gas-phase dissociative ionization e⁻ + MoCl3(NCMe) → MoCl3⁺ + MeCN + 2 e⁻, NCMe: acetonitrile
functional: B2GP-PLYP-D3(BJ)//ωB97X-D3(BJ)
remark: not checked against measurements
reaction threshold energy from thermochemistry at 0 K: 9.68 eV

polar orthorhombic (Pca21) HfO2, (101) thin film under -1% epitaxial strain, equal biaxial, single-domain, Cartesian 1 along the longest lattice vector, 3 along +P with fluorite as the zero of polarization
functional: DFT (r2SCAN)
remark: not checked against measurements
C11: 415 GPa
C22: 418 GPa
C33: 415 GPa
C23: 139 GPa
C13: 122 GPa
C12: 165 GPa

RuAl (ruthenium aluminide) [Pm-3m], ledge along [001] on the (110)-oriented surface, stepped (210) surface, 6.3 Å terraces separated by unreconstructed monolayer-high steps, edge termination favored by PBEsol at the middle of the chemical potential range, least coordinated site Al with 8 neighbors, 0.5 Al atoms per period above the bulk-plus-terrace count
functional: RPBE on rescaled PBEsol geometries
remark: such dipoles came out smaller than the few measured ones
step dipole moment per repeat unit (positive when it reduces the work function): 0.224 D

beta-silicon nitride, carbon substituting for silicon next to hydrogen in an interstitial position (C_Si–H_i), N↑ − N↓ equivalent to 0 μB at q = +1 and 1 μB at q = 0
functional: DD-r2SCAN
remark: one charge is never the lowest (negative U)
mass-weighted displacement ΔQ between charge states +1 and 0: 1.35 amu^½ Å
largest single-atom relaxation between charge states +1 and 0: 0.79 Å

CHC* → C2* + H* on Mo(321)
functional: harmonic transition-state theory on rev-vdW-DF2
remark: this method missed its lab check on barriers
log10 k_fwd (s⁻¹) at 200 °C: 6.6
log10 k_fwd (s⁻¹) at 300 °C: 7.7
log10 k_fwd (s⁻¹) at 400 °C: 8.6
log10 of the reverse rate constant in s⁻¹ at 300 °C, per site at unit coverages: 4.8

Cu (copper) [Fm-3m], P randomly substituted for Cu, 5.8 for every 100 atomic sites of the perfect crystal
functional: DFT-PBEsol
g(EF), electronic density of states per atom at the Fermi level: 0.30 states/(eV atom)

isolated F atom adsorbed on the clean α-Al2O3(0001) surface
functional: r2SCAN+rVV10
remark: this method missed its lab check on barriers; may depend on the cell and k-mesh
activation energy for adatom hopping along the easiest direction: 2.424 eV

bare Ru(0001), reaction Ru(EtCp)2 → C14H17Ru* + H* (by C-H scission; Ru(EtCp)2 = bis(ethylcyclopentadienyl)ruthenium) at a full inhibitor layer of chlorotrimethylsilane (bound by SiMe3Cl → SiC3H8Cl* + ½ H2; 1.9 per nm²), less one molecule per cell,, 1.57 nm² cell, gas at 10 Pa
functional: transition-state theory on rev-vdW-DF2//r2SCAN+rVV10
remark: not checked against measurements; an unconfirmed saddle; the inhibitors move aside, over an unknown barrier; the reference layer relaxed to a lower form; with estimated vibrations
Arrhenius activation energy of the reaction from the adsorbed state at 250 °C: 0.46 eV
log10 of the rate constant from the adsorbed state in s⁻¹ at 250 °C: 8.6
log10 kr (reverse reaction, kr in s⁻¹) at 250 °C: 9.7
log10 γ (γ = reaction probability per collision) at 250 °C: 0.0

MoSi2 [I4/mmm], slip by 1/2[1-11] on (110), between atomic planes 2.20 Å apart, under 3% compressive strain along the plane's normal, counting the work against that constant stress
functional: LDA on r2SCAN geometries
remark: not checked against measurements
unstable stacking-fault energy, also relaxed sideways: 2250 mJ/m²

aqueous-phase reaction of HF2⁻ with SiH2(SiH3)-SiH3 (Si cluster model) that breaks the Si-Si bond, 3 added explicit waters, c(etchant) = 1 mol/L, along the associative path
functional: LC-ωPBE-D3(BJ)/SMD//B3LYP-D4
remark: this method missed its lab check; no saddle was found, so a constrained structure stands in for it
Gibbs energy change from the separated reactants to transition state 2 (Si–Si bond scission) at 25 °C: 128.0 kJ/mol

Nb (niobium) [Im-3m], manganese at a substitutional site (Mn_Nb)
functional: RPBE + defect scattering theory
remark: it's magnetic in only some functionals
dilute-limit defect resistivity per at.%: 1.81 μΩ cm per at.%

dehydrated amorphous SiO2 with strained, exposed Si sites and 1.4 free OH/nm², surface O atom (bonded to Si, and to Mg of the adsorbate; 0.8 Å below the adsorbate-free surface's top heavy atom) beside reacted MgCp2 (split into C5H5Mg (on O) and C5H5 (on Si)), adsorbate coverage of 0.69 per nm²
functional: r2SCAN on r2SCAN+rVV10 geometries
remark: one small patch, and a learned potential made the glass; the surface is metastable, as it has a lower form; other products may be lower
O Bader charge (ground state): -1.60 e
Bader charge of O with the core hole (hole charge included): -0.86 e

Si(100)-(2×1):H with H–Si–Si–H dimers, C atom (in C5H13AlO; bonded to H, O and 2 C) of reacted AlMe2(OiPr) (inserted into a surface Si-Si bond), adsorbate coverage of 0.85 per nm²
functional: PBEsol ΔSCF on r2SCAN+rVV10 geometries
remark: its lab check passed, but had no case like this; other products may be lower; less sure, as electrons probably drifted into a level that the hole pulls down
C 1s core-electron binding energy (CEBE) from the adsorbate-free substrate's vacuum level on a scale anchored to one measured line: 291.74 eV

low-density amorphous InGaZnO4 (4.75 g/cm³), O atom (bonded to 2 In and 1 Ga; 2.82 Å from the defect) at an O vacancy holding one H (charge -1; as H on metal; the missing O was bonded to 2 In and 1 Ga; nearest metals Ga at 1.6 Å, In at 2.3 Å, Ga at 3.3 Å, In at 3.6 Å and In at 3.7 Å)
functional: DFT (r2SCAN)
remark: such values missed their lab check; a learned potential made the glass; metals trap two of the electrons, and in HSE06 such forms are almost never as stable as charge +1
C_Q (e²qQ/h) of ¹⁷O: 5.14 MHz
electric-field-gradient (EFG) asymmetry η: 0.68

gas-phase ion-pair formation e⁻ + TaF5(NCMe) → TaF5⁻ + MeCN⁺ + e⁻, NCMe: acetonitrile
functional: PBE0-D3(BJ)//ωB97X-D3(BJ)
remark: not checked against measurements
reaction threshold energy from thermochemistry at 0 K: 11.62 eV

AlN with an amorphous structure, one Ne atom, at the bottleneck of one cell, in a ring of 4 Al and 4 N atoms, centered 1.68 Å from the nearest atom of the unperturbed glass, shortest contact Ne–Al 2.04 Å
functional: r2SCAN+rVV10
remark: not checked against measurements; a learned potential made the glass; bonds of the glass change
percolation barrier for permeation through the glass, measured from the free gas: 3.88 eV
diffusion barrier (highest point on the lowest-barrier path through the glass, relative to the lowest-energy site): 2.72 eV
permeation-barrier zero-point correction ΔE_ZPE: 0.05 eV

amorphous ternary oxide containing indium and gallium in a mole ratio of 1 to 1, Ga atom (bonded to 5 O; 3.24 Å from the defect) at an O vacancy holding one H (charge -1; as H on metal; the missing O was bonded to 3 In and 1 Ga; nearest metals In at 2.0 Å, Ga at 2.1 Å, In at 2.2 Å, In at 2.4 Å and Ga at 3.2 Å)
functional: DFT (r2SCAN)
remark: such values missed their lab check; a learned potential made the glass; it may ionize in a larger cell; metals trap two of the electrons, and in HSE06 such forms are almost never as stable as charge +1
⁷¹Ga QCC (C_Q): -13.2 MHz
electric-field-gradient (EFG) asymmetry η: 0.29

Ir (iridium), DFT-r2SCAN optimised crystal structure
functional: r2SCAN + SOC + Boltzmann transport with a constant relaxation time
remark: the same calculation in r2SCAN missed its lab check on Hall coefficients for a constant mean free path; the mean Hall coefficient's sign depends on the scattering that is assumed
ordinary low-field Hall coefficient RH at 295 K (negative for electrons): 0.247 ×10⁻¹⁰ m³/C

Sc-substituted wurtzite AlN (8.33% cation-site substitution), zero stress, one Al44Sc4N48 SQS supercell, coherent switching path through the planar layered-hexagonal structure
functional: DFT (LDA)
remark: the same calculation in r2SCAN+rVV10 missed its lab check; real films switch at far lower fields
intrinsic Ec from the steepest slope of the path (forward): 22.3 MV/cm
Ec,int from the path's maximum slope, backward direction: 22.3 MV/cm

the Si-terminated fluorite CoSi2(111) / 3 atomic planes of Ta-terminated rock-salt TaN(111) / Si-terminated fluorite CoSi2(111) junction, listed from the bottom up, matched at 9:13:9 surface cells, strained by up to 0.4%, each crystal's close-packed rows turned from the last one's by 14° then 14°, the two leads aligned
functional: RPBE
remark: the same calculation in r2SCAN missed its lab check; an idealized interface
work of adhesion at the upper TaN/CoSi2 interface: 3.37 J m⁻²

amorphous phosphosilicate with a 1:8 phosphorus-to-silicon atom ratio (represented by Si32P4O74), reaction Si-O + HBr → Si-Br + H-O of one molecule with one Si-O bond, scission of a representative 1.61 Å bond, with 4 O around the attacked silicon and 2 Si subtending 162° at the leaving oxygen
functional: r2SCAN+rVV10
remark: not checked against measurements; the glass is a bond-switching model
encounter complex energy relative to the infinitely separated molecule and glass: -0.37 eV

BCl3 adsorbed on the clean Al(111) surface, not dissociated, surface concentration 0.91E14 cm-2
functional: r2SCAN+rVV10
remark: this method missed its lab check
adsorption energy E_ads (negative = exothermic): -0.53 eV

TiCl3Br⁻(g) → TiCl2Br⁻(g) + Cl(g)
functional: ωB97M-V//ωB97X-D3(BJ)
remark: not checked against measurements; unsure, as CCSD(T) disagrees
D(0 K): 4.49 eV

rutile tin dioxide, chlorine in an interstitial position (Cl_i), dopant-favourable growth limit, μ_Cl − μ_Cl(elemental) = -1.2 eV
functional: r2SCAN with HSE06 band edges
remark: a lower state may be missing; an unsure finite-size correction; not checked against measurements
formation energy in the +3 charge state with the Fermi level at the valence band maximum: 2.92 eV